Within r2SCAN-D4//ωB97X-D3(BJ), the gas-phase dissociative ionization e⁻ + Rh(NMe2)3 → Rh(NMe2)2⁺ + NMe2 + 2 e⁻ (remark: not checked against measurements; the double hybrid and the other functionals disagree; a ground state's spin is unsure) is found to have a thermochemical threshold energy at 0 K of 9.03 eV.

Within ωB97M-V//ωB97X-D3(BJ), the gas-phase ion-pair formation e⁻ + Sn(O)Me2 → Sn(O)Me⁺ (rearranged) + CH3⁻ + e⁻ (remark: not checked against measurements) is found to have a thermochemical threshold energy at 0 K of 7.52 eV.

the gas-phase dissociative electron attachment e⁻ + MnO3Cl → MnO2Cl⁻ + O was studied in CCSD(T)//ωB97X-D3(BJ) (remark: not checked against measurements; some of this molecule's thresholds have a large triples correction; a ground state's spin is unsure), where its thermochemical threshold energy at 0 K equals 0.58 eV.

Within ωB97M-V//ωB97X-D3(BJ), the CH₂ + S⁻ channel of DEA to gaseous H₂CS (remark: not checked against measurements) is found to have a thermochemical threshold energy at 0 K of 3.53 eV.

Within B2GP-PLYP-D3(BJ)//ωB97X-D3(BJ), the gas-phase ion-pair dissociation e⁻ + WCl₂(NH₂) → WCl(NH₂)⁺ + Cl⁻ + e⁻ (remark: not checked against measurements) is found to have a thermochemical threshold energy at 0 K of 8.38 eV.

Cl atom elimination from WF₄Cl upon gas-phase electron capture to leave the WF₄⁻ anion was studied in ωB97M-V//ωB97X-D3(BJ) (remark: not checked against measurements), where its thermochemical threshold energy at 0 K equals 1.13 eV.

the gas-phase dissociative electron attachment e⁻ + SnMe(NMe2) → Sn(NMe2) + CH3⁻ was studied in PBE0-D3(BJ)//ωB97X-D3(BJ) (remark: not checked against measurements), where its thermochemical threshold energy at 0 K equals 2.46 eV.

Within B2GP-PLYP-D3(BJ)//ωB97X-D3(BJ), the gas-phase dissociative ionization e⁻ + Me2O → CH2OMe + H⁺ + 2 e⁻ (parent molecule: dimethyl ether) (remark: this method's mean absolute error is over its lab check's limit) is found to have a thermochemical threshold energy at 0 K of 17.56 eV.